First-principles data

* amorphous InGaZnO4 (cooled at 3 K/ps), Zn atom (bonded to 4 O; 2.56 Å from the defect) at interstitial H (charge -1; as a hydroxyl; nearest metals In at 2.5 Å, Zn at 2.6 Å, In at 2.6 Å, Ga at 2.8 Å and Zn at 2.8 Å): DFT-r2SCAN (remark: not checked against measurements; a learned potential made the glass; it may ionize in a larger cell; metals trap two of the electrons, and in HSE06 such forms are almost never as stable as charge +1; without the cell's charged background, about 0.2 eV higher per unit of positive charge; with the core hole its sign may differ) Zn 1s binding energy shift without final-state effects, relative to the Zn average in the defect-free film 0.35 eV, Zn 1s BE shift (initial state only, same atom, defective minus pristine) 0.47 eV